Computed values

## Cl at the Σ11 (113)[1-10] symmetric tilt grain boundary in bcc Mo, most stable interstitial site, one solute atom per 0.99 nm²
DFT (r2SCAN) results
remark: this method missed its lab check
E_seg vs. substitutional solute in bulk Mo (E_seg < 0: segregation favored): -2.59 eV